[r²SCAN + spin-orbit coupling] D019 MoIr3 (remark: not checked against measurements): (ρ₀λ)_a, constant mean free path = 10.3 ×10⁻¹⁶ Ω m², resistivity–mean free path product for transport along c, constant-λ approximation = 8.92 ×10⁻¹⁶ Ω m², direction-averaged ρ₀λ product (constant mean free path approximation) = 9.80 ×10⁻¹⁶ Ω m²
[LAK] ZrIrSi (space group Pnma), geometry optimized at the r²SCAN level, axis convention b < a < c: (ρ₀λ)_a, constant mean free path = 26.0 ×10⁻¹⁶ Ω m², ρλ along the b axis at constant λ = 17.2 ×10⁻¹⁶ Ω m², resistivity–mean free path product for transport along c, constant-λ approximation = 15.5 ×10⁻¹⁶ Ω m², resistivity-mean free path product ρλ in the constant-λ approximation (from the orientationally averaged conductivity) = 18.6 ×10⁻¹⁶ Ω m²
[HSE06] Lu5Tl3 (space group P63/mcm), after r2SCAN structural relaxation: (ρ₀λ)_a, constant mean free path = 30.9 ×10⁻¹⁶ Ω m², resistivity–mean free path product for transport along c, constant-λ approximation = 30.3 ×10⁻¹⁶ Ω m², resistivity-mean free path product ρλ in the constant-λ approximation (from the orientationally averaged conductivity) = 30.7 ×10⁻¹⁶ Ω m²
[r²SCAN] AlB2-type CaGa2, after r2SCAN structural relaxation (remark: the lattice has imaginary phonons at 295 K in one or more functionals): (ρ₀λ)_a, constant mean free path = 16.5 ×10⁻¹⁶ Ω m², resistivity–mean free path product for transport along c, constant-λ approximation = 15.8 ×10⁻¹⁶ Ω m², resistivity-mean free path product ρλ in the constant-λ approximation (from the orientationally averaged conductivity) = 16.3 ×10⁻¹⁶ Ω m²
[GGA-PBEsol] ZrNi4P2 (space group P42/mnm), after r2SCAN structural relaxation: (ρ₀λ)_a, constant mean free path = 12.8 ×10⁻¹⁶ Ω m², resistivity–mean free path product for transport along c, constant-λ approximation = 10.9 ×10⁻¹⁶ Ω m², resistivity-mean free path product ρλ in the constant-λ approximation (from the orientationally averaged conductivity) = 12.1 ×10⁻¹⁶ Ω m²
[r²SCAN + spin-orbit coupling] CaPdPb (space group Pnma), geometry optimized at the r²SCAN level, axis convention b < a < c: (ρ₀λ)_a, constant mean free path = 27.2 ×10⁻¹⁶ Ω m², ρλ along the b axis at constant λ = 18.9 ×10⁻¹⁶ Ω m², resistivity–mean free path product for transport along c, constant-λ approximation = 21.9 ×10⁻¹⁶ Ω m², resistivity-mean free path product ρλ in the constant-λ approximation (from the orientationally averaged conductivity) = 22.1 ×10⁻¹⁶ Ω m²
[r²SCAN] C14 HfAl2, after r2SCAN structural relaxation: (ρ₀λ)_a, constant mean free path = 39.4 ×10⁻¹⁶ Ω m², resistivity–mean free path product for transport along c, constant-λ approximation = 39.8 ×10⁻¹⁶ Ω m², resistivity-mean free path product ρλ in the constant-λ approximation (from the orientationally averaged conductivity) = 39.5 ×10⁻¹⁶ Ω m²
[HSE06] YCuAs2 (space group P4/nmm), after r2SCAN structural relaxation: (ρ₀λ)_a, constant mean free path = 14.0 ×10⁻¹⁶ Ω m², resistivity–mean free path product for transport along c, constant-λ approximation = 407 ×10⁻¹⁶ Ω m², resistivity-mean free path product ρλ in the constant-λ approximation (from the orientationally averaged conductivity) = 20.7 ×10⁻¹⁶ Ω m²
[GGA-PBEsol] CoTe2 (space group P-3m1), after r2SCAN structural relaxation (remark: without dispersion, so weakly bound layers or chains may lie too far apart): (ρ₀λ)_a, constant mean free path = 12.4 ×10⁻¹⁶ Ω m², resistivity–mean free path product for transport along c, constant-λ approximation = 30.8 ×10⁻¹⁶ Ω m², resistivity-mean free path product ρλ in the constant-λ approximation (from the orientationally averaged conductivity) = 15.5 ×10⁻¹⁶ Ω m²
[r²SCAN + spin-orbit coupling] LaCuSn (space group P63/mmc), after r2SCAN structural relaxation: (ρ₀λ)_a, constant mean free path = 50.9 ×10⁻¹⁶ Ω m², resistivity–mean free path product for transport along c, constant-λ approximation = 148 ×10⁻¹⁶ Ω m², resistivity-mean free path product ρλ in the constant-λ approximation (from the orientationally averaged conductivity) = 65.2 ×10⁻¹⁶ Ω m²
[LAK] Hf2Hg (space group I4/mmm), after r2SCAN structural relaxation (remark: the lattice has imaginary phonons at 295 K in one or more functionals): (ρ₀λ)_a, constant mean free path = 12.9 ×10⁻¹⁶ Ω m², resistivity–mean free path product for transport along c, constant-λ approximation = 35.8 ×10⁻¹⁶ Ω m², resistivity-mean free path product ρλ in the constant-λ approximation (from the orientationally averaged conductivity) = 16.4 ×10⁻¹⁶ Ω m²
[GGA-PBEsol] Ca4Ni4Ge3 (space group Cmcm), r2SCAN-relaxed structure, a < b < c: (ρ₀λ)_a, constant mean free path = 10.8 ×10⁻¹⁶ Ω m², ρλ along the b axis at constant λ = 157 ×10⁻¹⁶ Ω m², resistivity–mean free path product for transport along c, constant-λ approximation = 22.8 ×10⁻¹⁶ Ω m², resistivity-mean free path product ρλ in the constant-λ approximation (from the orientationally averaged conductivity) = 21.0 ×10⁻¹⁶ Ω m²
[HSE06] Pd5B2 (space group C2/c), r²SCAN geometry, b < c < a setting: resistivity-mean free path product ρλ in the constant-λ approximation (from the orientationally averaged conductivity) = 15.2 ×10⁻¹⁶ Ω m²
[HSE06] Td-TaIrTe4, r2SCAN-relaxed structure, a < b < c (remark: without dispersion, so weakly bound layers or chains may lie too far apart; its Fermi surface is small, so slight doping could change this greatly; this method found a gap on its coarse mesh, which may be false): (ρ₀λ)_a, constant mean free path = 81.9 ×10⁻¹⁶ Ω m², ρλ along the b axis at constant λ = 4480 ×10⁻¹⁶ Ω m², resistivity–mean free path product for transport along c, constant-λ approximation = 2750 ×10⁻¹⁶ Ω m², resistivity-mean free path product ρλ in the constant-λ approximation (from the orientationally averaged conductivity) = 234 ×10⁻¹⁶ Ω m²
[r²SCAN + spin-orbit coupling] BaAu (space group Pnma), r2SCAN structure, axes b < c < a: (ρ₀λ)_a, constant mean free path = 36.7 ×10⁻¹⁶ Ω m², ρλ along the b axis at constant λ = 25.3 ×10⁻¹⁶ Ω m², resistivity–mean free path product for transport along c, constant-λ approximation = 34.8 ×10⁻¹⁶ Ω m², resistivity-mean free path product ρλ in the constant-λ approximation (from the orientationally averaged conductivity) = 31.4 ×10⁻¹⁶ Ω m²
[r²SCAN + spin-orbit coupling] LiCa2Ge3 (space group Pnnm), crystal structure from r2SCAN, cell edges c, a, b in order of increasing length: (ρ₀λ)_a, constant mean free path = 75.1 ×10⁻¹⁶ Ω m², ρλ along the b axis at constant λ = 693 ×10⁻¹⁶ Ω m², resistivity–mean free path product for transport along c, constant-λ approximation = 18.0 ×10⁻¹⁶ Ω m², resistivity-mean free path product ρλ in the constant-λ approximation (from the orientationally averaged conductivity) = 42.7 ×10⁻¹⁶ Ω m²
[TASK] SrNi2Ge (space group P63/mmc) (remark: not checked against measurements): (ρ₀λ)_a, constant mean free path = 7.40 ×10⁻¹⁶ Ω m², resistivity–mean free path product for transport along c, constant-λ approximation = 129 ×10⁻¹⁶ Ω m², direction-averaged ρ₀λ product (constant mean free path approximation) = 10.8 ×10⁻¹⁶ Ω m²
[LAK] L12 TaIr3, after r2SCAN structural relaxation: resistivity–mean free path product, constant-λ approximation = 14.6 ×10⁻¹⁶ Ω m²
[GGA-PBEsol] Pt2NiGe (space group Fmmm), r2SCAN structure, axes a < b < c: (ρ₀λ)_a, constant mean free path = 53.6 ×10⁻¹⁶ Ω m², ρλ along the b axis at constant λ = 42.4 ×10⁻¹⁶ Ω m², resistivity–mean free path product for transport along c, constant-λ approximation = 50.1 ×10⁻¹⁶ Ω m², resistivity-mean free path product ρλ in the constant-λ approximation (from the orientationally averaged conductivity) = 48.2 ×10⁻¹⁶ Ω m²
[r²SCAN] SrAlGe (space group P-6m2), after r2SCAN structural relaxation (remark: the lattice has imaginary phonons at 295 K in one or more functionals): (ρ₀λ)_a, constant mean free path = 17.3 ×10⁻¹⁶ Ω m², resistivity–mean free path product for transport along c, constant-λ approximation = 26.7 ×10⁻¹⁶ Ω m², resistivity-mean free path product ρλ in the constant-λ approximation (from the orientationally averaged conductivity) = 19.6 ×10⁻¹⁶ Ω m²
[GGA-PBEsol] FeB-type HfSi, r²SCAN geometry, b < c < a setting: (ρ₀λ)_a, constant mean free path = 31.3 ×10⁻¹⁶ Ω m², ρλ along the b axis at constant λ = 28.8 ×10⁻¹⁶ Ω m², resistivity–mean free path product for transport along c, constant-λ approximation = 32.0 ×10⁻¹⁶ Ω m², resistivity-mean free path product ρλ in the constant-λ approximation (from the orientationally averaged conductivity) = 30.6 ×10⁻¹⁶ Ω m²
[GGA-PBEsol] Y3GaC (space group Pm-3m), r2SCAN structure (remark: its Fermi surface is small, so slight doping could change this greatly): resistivity–mean free path product, constant-λ approximation = 251 ×10⁻¹⁶ Ω m²
[TASK] hexagonal ReB2 (remark: not checked against measurements): (ρ₀λ)_a, constant mean free path = 17.8 ×10⁻¹⁶ Ω m², resistivity–mean free path product for transport along c, constant-λ approximation = 6.45 ×10⁻¹⁶ Ω m², direction-averaged ρ₀λ product (constant mean free path approximation) = 11.2 ×10⁻¹⁶ Ω m²
[GGA-PBEsol] TiNi2Cu (space group Pmmn), r2SCAN-optimized geometry with lattice parameters a < c < b: (ρ₀λ)_a, constant mean free path = 8.92 ×10⁻¹⁶ Ω m², ρλ along the b axis at constant λ = 9.97 ×10⁻¹⁶ Ω m², resistivity–mean free path product for transport along c, constant-λ approximation = 21.8 ×10⁻¹⁶ Ω m², resistivity-mean free path product ρλ in the constant-λ approximation (from the orientationally averaged conductivity) = 11.6 ×10⁻¹⁶ Ω m²
[HSE06] CaCu4Al8 (space group I4/mmm), r2SCAN structure: (ρ₀λ)_a, constant mean free path = 17.8 ×10⁻¹⁶ Ω m², resistivity–mean free path product for transport along c, constant-λ approximation = 20.1 ×10⁻¹⁶ Ω m², resistivity-mean free path product ρλ in the constant-λ approximation (from the orientationally averaged conductivity) = 18.5 ×10⁻¹⁶ Ω m²
[r²SCAN + spin-orbit coupling] W2OsB2 (space group Pnnm), crystal structure from r2SCAN, cell edges c, a, b in order of increasing length: (ρ₀λ)_a, constant mean free path = 26.0 ×10⁻¹⁶ Ω m², ρλ along the b axis at constant λ = 19.4 ×10⁻¹⁶ Ω m², resistivity–mean free path product for transport along c, constant-λ approximation = 11.3 ×10⁻¹⁶ Ω m², resistivity-mean free path product ρλ in the constant-λ approximation (from the orientationally averaged conductivity) = 16.8 ×10⁻¹⁶ Ω m²
[LAK] CaF2-type PtGa2, after r2SCAN structural relaxation: resistivity–mean free path product, constant-λ approximation = 8.17 ×10⁻¹⁶ Ω m²
[LAK] spinel CuZr2S4, after r2SCAN structural relaxation: resistivity–mean free path product, constant-λ approximation = 22.2 ×10⁻¹⁶ Ω m²
[HSE06] LuRu (space group Pm-3m) (remark: not checked against measurements): resistivity–mean free path product, constant-λ approximation = 7.69 ×10⁻¹⁶ Ω m²
[GGA-PBEsol] NaZn4Sb3 (space group P63/mmc), r2SCAN structure (remark: its Fermi surface is small, so slight doping could change this greatly; it has a gap, or nearly one, in some functional, so may be no metal): (ρ₀λ)_a, constant mean free path = 200 ×10⁻¹⁶ Ω m², resistivity–mean free path product for transport along c, constant-λ approximation = 1130 ×10⁻¹⁶ Ω m², resistivity-mean free path product ρλ in the constant-λ approximation (from the orientationally averaged conductivity) = 275 ×10⁻¹⁶ Ω m²
[GGA-PBEsol] V2GaC (space group P63/mmc), r2SCAN structure: (ρ₀λ)_a, constant mean free path = 10.1 ×10⁻¹⁶ Ω m², resistivity–mean free path product for transport along c, constant-λ approximation = 18.0 ×10⁻¹⁶ Ω m², resistivity-mean free path product ρλ in the constant-λ approximation (from the orientationally averaged conductivity) = 11.8 ×10⁻¹⁶ Ω m²
[GGA-PBEsol] TlCu6S4 (space group I4/mmm), after r2SCAN structural relaxation: (ρ₀λ)_a, constant mean free path = 26.4 ×10⁻¹⁶ Ω m², resistivity–mean free path product for transport along c, constant-λ approximation = 118 ×10⁻¹⁶ Ω m², resistivity-mean free path product ρλ in the constant-λ approximation (from the orientationally averaged conductivity) = 35.6 ×10⁻¹⁶ Ω m²